Simulation summary

Calculations on Co2NiCu2 [P3m1] (-0.75% uniaxial strain parallel to [0001]) with PBEsol (remark: doubtful) yield a magnetic moment per atom of 0.75 μB/atom.

With PET-OMat-S (machine-learned potential), we obtain for CoMnO2 [R-3m] a V/N of 10.7 Å³ per atom.

Calculations on Fe7W [Im-3m] with r2SCAN yield a DOS near EF (about ±0.2 eV) of 0.491 states/eV per atom, a spin polarization ratio near the Fermi energy of 16.74 % and a maximum spin magnetic moment on a single atom of 2.629 μB.

With r2SCAN, we obtain for LiV2F7 [C2/c] a maximum spin magnetic moment on a single atom of 1.880 μB.

With MACE-MPA-0 (machine-learned potential), we obtain for ScInSe3 [Cm] a formation energy per atom of -1.06 eV/atom.

With rVV10, we obtain for Al2NCl [P3m1] (P = 8 GPa) a V/N of 15.6 Å³ per atom.

With r2SCAN, we obtain for Cs3BrI2 [P4/mmm] a calculated smallest direct gap of 4.628 eV.

Calculations on Cd3MnFeO5 [Cm] with PBE+U yield a formation energy per atom of -1.48 eV/atom.

With PBE, we obtain for MnRuAs [P-62m] a DOS near EF (about ±0.2 eV) of 0.492 states/eV per atom, a spin polarization ratio near the Fermi energy of -31.64 % and a maximum spin magnetic moment on a single atom of 3.531 μB.

With PBE, we obtain for Ti2PtNiSi4 [Pm] an a-axis lattice constant of 5.921 Å, a cell parameter along the b axis of 2.959 Å, a length of lattice vector c of 6.639 Å, a ρ of 6.595 g/cm³, an average nearest-neighbour interatomic distance of 2.453 Å and a conventional unit cell angle β of 90.48 degrees.

Calculations on GeSi2O6 [C2] with r2SCAN yield a calculated energy band gap of 5.51 eV.

In the lab, GaSb (F-43m) shows a bulk modulus of 57.8 GPa (zincblende). Calculations on zinc-blende GaSb [F-43m] with r2SCAN+D3(BJ) yield a compression modulus of 54 GPa.

With r2SCAN, we obtain for Ca2Ni6P5 [I4/mmm] a DOS near EF (about ±0.4 eV) of 0.525 states/eV per atom.

Calculations on a 2D sheet of MoReS4 with WC yield an electron work function of 4.51 eV.

With PBE, we obtain for VHfCN [P4/mmm] ((001) in-plane biaxial strain of -2%) an a-axis lattice constant of 3.094 Å, a length of lattice vector c of 4.346 Å, a ρ of 10.20 g/cm³, an average nearest-neighbour interatomic distance of 2.173 Å, a shortest C–X distance (X in the first shell) of 2.173 Å and a largest C–ligand distance in the first coordination shell of 2.188 Å.

Calculations on PbSi3Ge4 [P3m1] ((0001) in-plane biaxial strain of -1.5%) with revPBE yield a calculated energy band gap of 0.00 eV.

Calculations on ordered Sb2Se1.5Te1.5 [Pm] (-3% uniaxial strain parallel to [100]) with LDA yield a total energy per atom referenced to zero strain of 2.687 meV/atom and a longitudinal stress in uniaxial tension (+) or compression (−) of -0.953 GPa.

With PBEsol, we obtain for AsNbO4 [Pna21] (ε = +2.4% along [001], all other strain components zero) a reciprocal of the direction-averaged inverse hole effective mass of 4.055 m0, a total energy per atom referenced to zero strain of 3.392 meV/atom and a longitudinal stress in uniaxial tension (+) or compression (−) of 3.571 GPa.

With PBE+U, we obtain for SrP2Cr2O8 [P1] a magnetic moment per atom of 0.61 μB/atom.

With LDA, we obtain for NbMnCoTl [F-43m] (remark: not the ground state) a calculated energy band gap of 0.00 eV.

With PBEsol, we obtain for a 2D sheet of molybdenum diselenide a reciprocal of the direction-averaged inverse hole effective mass of 0.643 m0.

With PET-MAD-S 1.6 (machine-learned potential), we obtain for PbGe2SnTe5 [P3m1] (P3m1 order with 30% unlike pairs) (remark: doubtful: it includes the strain energy of another functional's geometry) a formation energy per atom of -0.17 eV/atom.

Calculations on Sn2SeTe3 [P3m1] with PET-OMAD-S (machine-learned potential) (remark: doubtful: it includes the strain energy of another functional's geometry) yield a formation energy per atom of -0.09 eV/atom.

Calculations on Pt5Pd3Si8 [Pm] (-1% uniaxial strain parallel to [001]) with PET-OMAD-S (machine-learned potential) yield a total energy per atom referenced to zero strain of 0.798 meV/atom and a longitudinal stress in uniaxial tension (+) or compression (−) of -1.709 GPa.

With r2SCAN, we obtain for ZrTaTi2Ge2Si6 [C2] a ρ of 6.212 g/cm³, an average nearest-neighbour interatomic distance of 2.574 Å, an a-axis lattice constant of 8.716 Å, a cell parameter along the b axis of 8.484 Å, a length of lattice vector c of 4.929 Å and a conventional unit cell angle β of 90.09 degrees.

With LDA (VWN), we obtain for a 2D sheet of RuNiCl6 (+1% in-plane biaxial strain) a calculated smallest direct gap of 0.414 eV.

With PBE, we obtain for Ni2PtCuAl2 [P-4m2] (P = 20 GPa) a DOS near EF (about ±0.2 eV) of 0.561 states/eV per atom.

Calculations on FePt2Ni [P4/mmm] with PBE yield a free-carrier plasma energy in the c direction of 5.628 eV, a mean ρ0 × λ over crystal directions of 8.478 10⁻¹⁶ Ω m², a (ρλ)_ab of 8.149 10⁻¹⁶ Ω m² and a ρ × λ parallel to the c axis of 9.224 10⁻¹⁶ Ω m².

With LDA, we obtain for ordered InP0.75As0.25 [I-42m] a polycrystalline shear wave velocity of 2.528 km/s and a Debye temperature ΘD from the average sound velocity of 285.2 K.

With LDA, we obtain for Sr3HfTi2O9 [P4/mmm] (remark: doubtful: it includes the strain energy of another functional's geometry) a formation energy per atom of -3.54 eV/atom.

With LAK, we obtain for Si4C3Ge [P3m1] (remark: doubtful: it includes the strain energy of another functional's geometry) a formation energy per atom of 0.12 eV/atom.

With LAK, we obtain for δ-tantalum nitride (remark: doubtful) an average Fermi velocity of 9.750 10⁵ m/s.